amorphous Si91Al9 oxide / r2SCAN with HSE06's shift (remark: a learned potential made the glass) / calculated E_Tauc 7.500 eV / refractive index at 633 nm 1.478
amorphous germanium-tellurium-sulfur (15 at.% Ge, 17 at.% Te and 68 at.% S) / r2SCAN with HSE06's shift (remark: a learned potential made the glass; this method failed a lab check: Tauc gap, between like materials) / calculated E_Tauc 1.503 eV
amorphous La63Al19Hf9Y9 oxynitride with 32% N / r2SCAN with HSE06's shift (remark: a learned potential made the glass) / calculated E_Tauc 3.308 eV / refractive index at 633 nm 2.235
amorphous Al31.4B3.9Si3.9O60.8 / r2SCAN with HSE06's shift (remark: a learned potential made the glass) / calculated E_Tauc 5.859 eV / refractive index at 633 nm 1.632
amorphous Al20.1Hf13.4La3.7O62.7 / r2SCAN with HSE06's shift (remark: a learned potential made the glass) / calculated E_Tauc 5.798 eV / refractive index at 633 nm 1.893
amorphous Ti17.7Si15.7O66.7 / r2SCAN with HSE06's shift (remark: a learned potential made the glass) / calculated E_Tauc 4.494 eV / refractive index at 633 nm 1.868
amorphous Ge41S22Te20Se17 / r2SCAN with HSE06's shift (remark: a learned potential made the glass; this method failed a lab check: Tauc gap, between like materials) / calculated E_Tauc 0.980 eV
amorphous germanium-arsenic-tellurium-selenium (17 at.% Ge, 8 at.% As, 30 at.% Te and 45 at.% Se) / r2SCAN with HSE06's shift (remark: a learned potential made the glass; this method failed a lab check: Tauc gap, between like materials) / calculated E_Tauc 1.111 eV
amorphous Si29Zr4.3O66.7 / r2SCAN with HSE06's shift (remark: a learned potential made the glass) / calculated E_Tauc 6.395 eV / refractive index at 633 nm 1.527
amorphous Hf17.2Ti9.4Si4.7La2.4O66.3 / r2SCAN with HSE06's shift (remark: a learned potential made the glass) / calculated E_Tauc 4.589 eV / refractive index at 633 nm 2.065
amorphous Ta16.7Zr12.1La2.2O69.1 / r2SCAN with HSE06's shift (remark: a learned potential made the glass) / calculated E_Tauc 4.925 eV / refractive index at 633 nm 2.132
amorphous Hf74Sr26 oxide / r2SCAN with HSE06's shift (remark: a learned potential made the glass) / calculated E_Tauc 5.479 eV / refractive index at 633 nm 1.993
amorphous Zr25.8La9.1O65.2 / r2SCAN with HSE06's shift (remark: a learned potential made the glass) / calculated E_Tauc 5.154 eV / refractive index at 633 nm 2.146
amorphous Si28.1Al8Ca4O34.7N25.1 / r2SCAN with HSE06's shift (remark: a learned potential made the glass) / calculated E_Tauc 5.346 eV / refractive index at 633 nm 1.773
amorphous antimony-tellurium-sulfur (55 at.% Sb, 40 at.% Te and 5 at.% S) / r2SCAN with HSE06's shift (remark: a learned potential made the glass; this method failed a lab check: Tauc gap, between like materials) / calculated E_Tauc 0.421 eV
amorphous germanium-antimony-selenium (25 at.% Ge, 21 at.% Sb and 54 at.% Se) / r2SCAN with HSE06's shift (remark: a learned potential made the glass; this method failed a lab check: Tauc gap, between like materials) / calculated E_Tauc 1.066 eV